Relaxed structures from a DFT study of interstitial Be at the In core of the 30° Shockley partial in InP (F-43m)

They can include metastable forms and reference structures, such as a clean host or a free molecule. Learned potentials proposed many of the starting structures, and made any amorphous part.

The defect in the dipole's cell (BeIn288P288), relaxed in r2SCAN:
577
Lattice="22.3452 -20.4671 0.9988 21.172 20.4671 -0.9253 0 0 16.707" pbc="T T T"
P 13.003 9.794 -0.403
In 27.547 7.216 -0.27
P 27.512 9.772 -0.261
In 15.432 10.633 -0.268
In 29.907 10.64 -0.343
P 17.891 6.389 -0.23
P 25.139 6.375 -0.209
In 20.31 7.229 -0.199
P 20.282 9.784 -0.202
In 22.695 10.631 -0.203
P 15.467 13.195 -0.234
P 22.698 13.187 -0.154
In 17.89 14.044 -0.155
In 25.104 14.037 -0.194
P 17.967 16.603 -0.057
P 25.13 16.592 -0.107
In 15.854 0.443 0.025
In 20.389 17.472 -0.044
P 13.517 -0.48 0.135
In 13.547 -3.035 0.291
P 33.093 -3.788 0.398
In 11.176 -6.569 0.486
In 32.986 -6.336 0.538
P 11.225 -4.053 0.496
P 8.736 -7.285 0.622
In 6.346 -3.004 0.742
P 6.392 -0.44 0.875
In 35.5 -3.084 1.025
In 4.059 0.473 0.999
P 42.957 -0.436 1.111
In 40.559 0.425 1.183
P 4.405 3.008 1.25
In 6.857 3.84 1.306
P 35.683 -0.461 1.389
P 6.92 6.396 1.418
In 35.936 3.888 1.532
P 9.973 -0.637 1.632
P 35.973 6.438 1.563
In 9.357 7.215 1.613
P 11.888 2.924 1.714
P 33.535 3.116 1.674
In 31.145 7.278 1.692
P 31.13 9.825 1.726
In 11.806 10.649 1.688
In 14.298 3.829 1.838
In 28.832 3.798 1.839
P 14.24 6.385 1.762
P 28.766 6.365 1.802
In 16.665 7.229 1.849
P 16.652 9.786 1.832
In 26.309 10.627 1.834
P 31.337 -0.479 1.866
P 19.177 2.977 1.942
P 26.424 2.969 1.926
P 21.519 6.379 1.896
In 23.931 7.226 1.88
P 23.901 9.782 1.882
In 19.071 10.634 1.886
P 19.093 13.192 1.935
P 26.303 13.183 1.879
In 21.506 14.048 1.945
In 26.563 0.416 2.034
In 21.589 3.824 1.95
P 21.567 16.606 2.043
In 23.977 17.471 2.008
P 24.168 -0.444 2.079
In 12.241 0.413 2.139
In 19.34 0.428 2.116
P 21.949 -3.833 2.242
In 24.372 -2.994 2.231
P 16.939 -0.427 2.175
P 19.524 -17.481 2.308
In 21.932 -16.616 2.257
P 22.006 -14.058 2.338
In 24.422 -13.204 2.341
In 22.004 -6.388 2.328
P 29.275 -3.824 2.306
In 17.101 -2.98 2.291
In 17.203 -13.191 2.403
P 17.205 -10.636 2.427
P 24.45 -10.645 2.368
In 19.614 -9.79 2.374
In 26.872 -9.796 2.41
P 19.59 -7.234 2.352
P 26.87 -7.237 2.371
In 14.752 -6.406 2.446
In 29.296 -6.383 2.435
P 14.708 -3.849 2.405
In 31.731 -3.007 2.373
In 33.559 0.675 2.411
In 9.961 -3.102 2.478
P 31.728 -10.678 2.553
In 12.375 -9.824 2.566
P 12.357 -7.273 2.609
P 34.192 -7.256 2.647
In 7.531 -6.435 2.718
P 7.557 -3.883 2.781
In 7.822 0.433 2.805
In 36.623 -6.448 2.877
P 36.754 -3.896 3.064
In 39.167 -3.011 3.072
P 2.975 -0.436 3.107
In 0.586 0.438 3.171
P 39.406 -0.461 3.277
In 37.026 0.39 3.429
P 8.131 2.933 3.378
P 37.11 2.973 3.592
In 10.588 3.729 3.742
P 10.581 6.312 3.725
In 34.776 7.269 3.667
In 32.383 3.983 3.782
P 32.346 6.511 3.785
In 13.002 7.203 3.842
P 13.013 9.77 3.796
In 29.924 10.656 3.825
P 30.043 2.954 3.919
In 27.557 7.227 3.89
P 27.525 9.785 3.908
In 15.439 10.616 3.925
In 30.145 0.371 4.005
P 15.519 2.974 3.965
P 22.81 2.971 4.041
In 17.946 3.82 4.016
In 25.212 3.825 4.006
P 17.882 6.377 3.95
P 25.149 6.381 3.961
In 20.302 7.226 3.98
P 20.282 9.784 3.976
In 22.696 10.637 3.974
P 15.476 13.174 3.978
P 22.712 13.197 4.024
In 17.893 14.033 4.037
In 25.122 14.054 3.982
P 27.747 -0.453 4.14
P 25.187 16.616 4.071
P 20.574 -0.438 4.187
In 15.653 0.428 4.226
In 22.967 0.418 4.156
P 17.978 16.59 4.167
In 20.388 17.463 4.156
P 23.129 -17.471 4.344
In 25.549 -16.607 4.345
P 25.579 -3.842 4.349
In 20.729 -2.99 4.324
In 18.328 -16.62 4.412
P 25.629 -14.051 4.435
In 20.802 -13.203 4.434
P 23.214 -7.238 4.426
In 18.381 -6.393 4.443
In 25.636 -6.398 4.446
P 18.324 -3.839 4.368
In 28.004 -2.997 4.365
P 13.215 -0.435 4.364
P 18.394 -14.058 4.48
In 28.054 -13.202 4.499
P 20.817 -10.644 4.462
P 28.094 -10.64 4.511
In 16.004 -9.799 4.527
In 23.232 -9.795 4.453
P 15.977 -7.247 4.517
In 13.474 -2.986 4.472
P 13.603 -10.655 4.623
In 30.524 -9.788 4.622
P 30.542 -7.215 4.554
P 33.011 -3.739 4.58
In 11.114 -6.361 4.671
In 32.969 -6.322 4.681
P 11.057 -3.769 4.688
P 8.732 -7.257 4.795
In 6.431 -2.996 4.912
P 6.736 -0.436 5.001
In 35.463 -2.98 5.089
In 4.29 0.431 5.144
In 33.593 0.655 5.196
P 42.905 -0.444 5.312
In 40.522 0.431 5.403
P 4.442 2.986 5.417
P 35.837 -0.472 5.53
In 6.881 3.822 5.464
P 6.932 6.384 5.583
In 35.957 3.902 5.692
P 35.978 6.45 5.746
In 9.363 7.213 5.783
P 11.836 2.889 5.923
P 33.563 3.119 5.853
In 31.136 7.3 5.886
P 31.127 9.843 5.906
In 11.797 10.674 5.854
In 14.269 3.796 6.033
In 28.811 3.826 5.983
P 14.227 6.36 5.957
P 28.756 6.387 5.975
In 16.657 7.212 6.033
In 23.934 7.224 6.049
P 16.652 9.771 6.022
In 26.31 10.62 6.005
P 31.443 -0.403 6.115
P 19.184 2.975 6.113
P 26.414 2.971 6.094
In 21.595 3.823 6.12
P 21.523 6.377 6.068
P 23.901 9.779 6.055
In 19.072 10.624 6.069
P 19.097 13.183 6.123
P 26.299 13.175 6.059
In 21.51 14.044 6.123
In 19.352 0.425 6.247
In 26.535 0.416 6.211
P 21.578 16.602 6.229
In 23.986 17.479 6.176
P 16.959 -0.438 6.269
P 24.144 -0.444 6.264
In 21.928 -16.612 6.441
P 21.927 -3.837 6.43
In 17.103 -2.989 6.443
In 24.34 -2.994 6.419
P 19.52 -17.476 6.492
P 22.003 -14.054 6.518
In 24.417 -13.195 6.521
P 24.448 -10.638 6.545
P 19.583 -7.235 6.537
P 26.868 -7.232 6.55
In 21.996 -6.392 6.51
P 14.71 -3.857 6.53
P 29.257 -3.813 6.496
In 17.21 -13.186 6.58
P 17.205 -10.633 6.613
In 19.614 -9.79 6.556
In 26.871 -9.792 6.59
In 14.759 -6.412 6.603
In 29.294 -6.376 6.62
In 31.682 -2.92 6.583
In 12.098 0.405 6.561
P 31.729 -10.68 6.732
In 12.375 -9.824 6.702
P 12.36 -7.276 6.698
P 34.165 -7.221 6.807
In 7.527 -6.451 6.906
In 9.926 -3.102 6.918
In 36.598 -6.41 7.05
P 7.528 -3.904 7.001
P 36.656 -3.853 7.188
In 39.092 -2.997 7.245
P 3.01 -0.426 7.203
In 7.679 0.451 7.234
In 0.615 0.438 7.303
P 39.321 -0.443 7.482
In 36.932 0.449 7.636
P 8.088 2.971 7.582
P 9.929 -0.628 7.743
P 37.102 3.006 7.772
In 34.761 7.286 7.844
In 10.559 3.751 7.94
In 32.352 3.923 7.933
P 10.573 6.33 7.906
P 32.348 6.472 7.951
In 12.992 7.231 8.019
P 12.997 9.807 7.974
In 29.908 10.643 8.008
In 30.142 0.458 8.125
P 15.553 2.974 8.138
P 29.989 3.007 8.087
P 17.896 6.384 8.128
P 25.138 6.377 8.138
In 27.544 7.223 8.07
P 27.512 9.778 8.087
In 15.43 10.636 8.098
P 15.457 13.198 8.147
P 22.802 2.969 8.218
In 17.966 3.833 8.188
In 25.207 3.822 8.18
In 20.314 7.225 8.156
P 20.288 9.779 8.155
In 22.7 10.628 8.152
P 22.704 13.183 8.203
In 17.883 14.044 8.209
In 25.109 14.034 8.16
P 27.756 -0.433 8.292
In 22.922 0.415 8.334
P 17.943 16.603 8.33
P 25.137 16.589 8.253
In 20.372 17.47 8.328
P 20.521 -0.434 8.369
In 15.856 0.441 8.379
P 23.139 -17.473 8.516
In 25.561 -16.61 8.507
P 18.293 -3.833 8.55
P 25.568 -3.836 8.525
In 20.7 -2.986 8.505
In 27.987 -2.977 8.548
P 13.519 -0.48 8.489
In 18.333 -16.618 8.597
P 25.632 -14.054 8.602
In 20.801 -13.204 8.614
P 20.819 -10.646 8.64
In 23.233 -9.796 8.633
P 23.214 -7.239 8.603
In 18.365 -6.39 8.624
In 25.632 -6.392 8.624
In 13.55 -3.035 8.644
P 18.394 -14.058 8.659
In 28.06 -13.216 8.667
P 28.091 -10.651 8.686
In 15.987 -9.793 8.706
P 15.956 -7.236 8.699
P 30.527 -7.221 8.734
P 32.968 -3.739 8.746
P 13.575 -10.625 8.801
In 30.517 -9.794 8.801
In 11.178 -6.568 8.839
P 11.228 -4.052 8.848
In 32.948 -6.319 8.863
P 8.738 -7.282 8.974
In 6.351 -3.005 9.099
P 6.395 -0.441 9.233
In 35.405 -2.943 9.25
In 4.063 0.473 9.36
P 42.953 -0.438 9.474
In 40.555 0.421 9.554
P 4.408 3.008 9.608
P 35.627 -0.406 9.655
In 6.859 3.841 9.662
P 6.922 6.398 9.775
In 35.928 3.888 9.876
P 35.968 6.438 9.915
P 9.976 -0.637 9.986
P 33.514 3.147 10.018
In 9.36 7.217 9.969
In 31.14 7.293 10.048
In 11.783 10.71 10.042
P 11.89 2.924 10.069
P 14.243 6.386 10.118
P 31.129 9.837 10.082
P 31.239 -0.461 10.227
In 14.3 3.829 10.192
In 28.802 3.845 10.188
P 21.524 6.375 10.25
P 28.753 6.401 10.156
In 16.669 7.229 10.205
In 23.935 7.223 10.232
P 16.655 9.786 10.19
P 23.906 9.779 10.236
In 19.075 10.632 10.241
In 26.313 10.625 10.188
P 26.309 13.181 10.233
P 19.18 2.973 10.296
P 26.409 2.978 10.273
In 21.593 3.82 10.303
P 19.094 13.19 10.292
In 21.507 14.044 10.3
P 24.138 -0.443 10.423
In 26.526 0.423 10.358
P 21.567 16.602 10.401
In 23.977 17.47 10.364
P 16.942 -0.429 10.529
In 12.244 0.413 10.493
In 19.342 0.424 10.47
In 21.932 -16.619 10.617
P 21.921 -3.839 10.6
In 17.103 -2.982 10.646
In 24.332 -2.992 10.594
In 33.475 0.665 10.553
P 19.525 -17.485 10.67
P 22.003 -14.06 10.695
In 24.419 -13.207 10.697
P 24.444 -10.649 10.723
In 19.611 -9.794 10.729
P 19.584 -7.238 10.708
P 26.851 -7.242 10.726
In 21.997 -6.393 10.686
P 29.214 -3.825 10.67
In 17.2 -13.192 10.756
P 17.202 -10.638 10.782
In 26.865 -9.801 10.765
In 14.754 -6.405 10.801
In 29.27 -6.381 10.795
P 14.709 -3.848 10.759
In 9.966 -3.102 10.833
In 31.642 -2.952 10.767
P 31.726 -10.675 10.913
In 12.376 -9.82 10.923
P 12.358 -7.269 10.964
P 34.13 -7.173 11.012
In 7.535 -6.436 11.073
P 7.563 -3.884 11.136
In 36.574 -6.389 11.219
In 7.827 0.434 11.161
P 36.588 -3.828 11.365
In 39.055 -3.01 11.422
P 2.972 -0.437 11.464
In 0.582 0.437 11.531
P 39.337 -0.459 11.622
In 36.941 0.371 11.749
P 8.135 2.934 11.733
P 37.085 2.955 11.936
In 34.773 7.263 12.022
In 10.591 3.732 12.096
In 32.367 3.99 12.139
P 10.583 6.316 12.079
P 32.34 6.516 12.139
P 13.004 9.794 12.132
In 12.999 7.222 12.187
In 29.925 10.657 12.185
In 30.025 0.437 12.284
P 15.523 2.971 12.317
P 30.009 3.001 12.263
P 17.887 6.374 12.303
P 25.148 6.382 12.318
In 20.306 7.223 12.334
In 27.553 7.236 12.256
P 20.287 9.78 12.328
P 27.524 9.792 12.269
In 15.43 10.641 12.266
In 22.701 10.633 12.328
P 15.453 13.203 12.305
In 25.125 14.051 12.336
P 22.809 2.97 12.398
In 17.95 3.817 12.37
In 25.209 3.827 12.362
P 22.717 13.193 12.375
In 17.877 14.041 12.38
P 25.192 16.614 12.422
P 27.669 -0.452 12.475
P 20.572 -0.44 12.545
In 22.963 0.418 12.516
P 17.939 16.598 12.491
In 20.358 17.466 12.494
In 15.657 0.426 12.581
P 23.129 -17.472 12.702
In 25.549 -16.607 12.702
P 18.319 -3.842 12.728
P 25.548 -3.844 12.704
In 20.721 -2.991 12.689
In 27.961 -2.994 12.737
P 13.218 -0.435 12.719
In 18.308 -16.63 12.764
P 18.384 -14.067 12.833
P 25.628 -14.05 12.79
In 20.793 -13.209 12.788
P 20.813 -10.649 12.817
In 23.228 -9.798 12.809
P 23.211 -7.241 12.783
In 18.379 -6.396 12.8
In 25.633 -6.398 12.81
In 13.477 -2.986 12.827
In 28.052 -13.2 12.855
P 28.09 -10.638 12.866
In 16.002 -9.802 12.882
P 15.976 -7.25 12.872
P 30.521 -7.217 12.899
P 13.602 -10.66 12.978
In 30.516 -9.786 12.98
In 11.116 -6.36 13.027
P 11.06 -3.768 13.044
In 32.897 -6.221 13.064
P 32.786 -3.62 13.056
P 8.734 -7.257 13.153
In 6.435 -2.997 13.264
In 33.468 0.637 13.332
P 6.737 -0.437 13.353
In 35.325 -2.957 13.456
In 4.292 0.431 13.497
P 42.872 -0.441 13.659
In 40.48 0.429 13.744
P 4.445 2.986 13.771
In 6.883 3.824 13.818
P 35.73 -0.446 13.881
P 6.933 6.386 13.936
In 35.918 3.858 14.04
P 35.964 6.414 14.098
In 9.364 7.217 14.137
P 33.522 3.055 14.193
In 31.139 7.291 14.25
In 11.793 10.694 14.194
Be 31.252 -2.735 14.275
P 31.303 -0.556 14.324
P 11.838 2.889 14.276
P 14.228 6.363 14.296
P 28.755 6.388 14.338
P 31.128 9.836 14.265
In 14.27 3.798 14.38
In 28.805 3.829 14.355
P 21.524 6.377 14.425
In 16.655 7.219 14.378
In 23.935 7.222 14.409
P 16.649 9.779 14.358
P 23.901 9.778 14.412
In 19.07 10.628 14.414
In 26.309 10.62 14.366
P 26.299 13.175 14.416
P 19.186 2.975 14.47
P 26.408 2.976 14.455
In 21.597 3.822 14.48
P 19.094 13.187 14.46
In 21.508 14.045 14.468
In 23.983 17.48 14.518
P 16.963 -0.438 14.626
P 24.137 -0.446 14.627
In 19.356 0.425 14.607
In 26.522 0.423 14.57
P 21.574 16.604 14.558
P 19.508 -17.479 14.842
In 21.919 -16.61 14.793
P 21.929 -3.839 14.792
P 29.392 -3.712 14.776
In 17.102 -2.99 14.802
In 24.345 -2.996 14.79
P 22.003 -14.051 14.87
In 17.193 -13.203 14.934
In 24.419 -13.184 14.874
P 24.461 -10.624 14.898
In 19.608 -9.797 14.911
In 26.886 -9.761 14.945
P 19.582 -7.24 14.893
P 26.908 -7.194 14.903
In 21.996 -6.395 14.868
P 14.709 -3.858 14.886
In 12.099 0.405 14.914
P 17.199 -10.646 14.967
In 14.758 -6.414 14.958
In 29.338 -6.288 14.956
P 31.73 -10.676 15.084
In 12.375 -9.828 15.058
P 12.36 -7.279 15.054
P 34.151 -7.202 15.138
In 7.527 -6.451 15.262
In 9.926 -3.101 15.272
In 36.585 -6.391 15.387
P 7.527 -3.904 15.355
P 36.633 -3.835 15.522
P 3.002 -0.424 15.549
In 39.073 -2.999 15.581
In 0.605 0.439 15.641
In 7.679 0.451 15.586
P 39.292 -0.444 15.83
P 8.089 2.97 15.934
In 36.894 0.429 16.008
P 9.929 -0.628 16.095
P 37.084 2.991 16.126
In 33.394 -1.124 16.181
In 34.76 7.27 16.196
In 10.559 3.751 16.292
In 32.358 3.882 16.292
P 10.574 6.329 16.257
P 32.352 6.438 16.307
In 30.14 0.39 16.444
P 30.003 2.952 16.43
In 12.995 7.224 16.361
P 15.55 2.976 16.489
In 17.963 3.838 16.54
In 25.21 3.82 16.547
P 22.805 2.968 16.579
P 20.529 -0.433 16.73
P 27.751 -0.437 16.651
In 22.933 0.415 16.703
P 23.136 -17.471 16.863
In 18.315 -16.624 16.946
In 25.558 -16.608 16.857
P 18.296 -3.833 16.906
P 25.632 -3.828 16.869
In 20.705 -2.985 16.865
In 28.074 -2.972 16.853
P 18.389 -14.063 17.011
P 25.632 -14.051 16.953
In 20.797 -13.204 16.966
In 28.06 -13.21 17.018
P 20.823 -10.645 16.992
P 28.096 -10.645 17.038
In 23.238 -9.791 16.985
P 23.228 -7.233 16.956
In 18.364 -6.391 16.978
In 25.65 -6.384 16.974
In 15.984 -9.799 17.059
In 30.519 -9.777 17.147
P 15.956 -7.241 17.053
P 30.546 -7.205 17.074
P 13.574 -10.638 17.154
